First-principles data

Task: estimate the PBEsol result for TaSiC2 (P63mc).
Answer: E_f 0.09 eV atom⁻¹

Task: estimate the SevenNet-0 (machine-learned potential) result for ordered Sc0.25In0.75N (#215).
Answer: volume per atom 15.8 Å3/atom